Simulation summary

Task: estimate the r2SCAN+D3(BJ)-ATM+SOC result for rock salt indium(II) selenide.
Answer: bulk modulus B_0 60 GPa
Experiment gives it a bulk modulus of 51.2 GPa (rock-salt, high-pressure phase, extrapolated to zero pressure, powder XRD).

Q: What does DFT (PBEsol) give for ScAlN2 (P4/mmm)?
A: The bulk modulus B_0 is 227 GPa.

Q: What does SevenNet-0 (machine-learned potential) give for cubic barium titanium oxide?
A: The bulk modulus B_0 is 160 GPa.
Experimentally, it has a bulk modulus of 200 GPa (cubic perovskite).

Q: What does MACE-MPA-0+D3(BJ) (machine-learned potential) give for hexagonal cadmium(II) sulfide?
A: The bulk modulus B_0 is 56 GPa.
In experiments on it, the bulk modulus is 64.3 GPa.

Task: estimate the MACE-MPA-0 (machine-learned potential) result for MgCu2Zn2O5 (R3m).
Answer: bulk modulus B_0 122 GPa

Q: What does MACE-MPA-0 (machine-learned potential) give for CoMgTe2 (P-4m2, #115) (remark: not the ground state)?
A: The bulk modulus B_0 is 38 GPa.

Task: estimate the PET-OMat-S (machine-learned potential) result for Ti3YN4 (Pm-3m, #221).
Answer: bulk modulus B_0 228 GPa

Q: What does MACE-MPA-0 (machine-learned potential) give for Ta5WN6 (C2/m, #12)?
A: The bulk modulus B_0 is 400 GPa.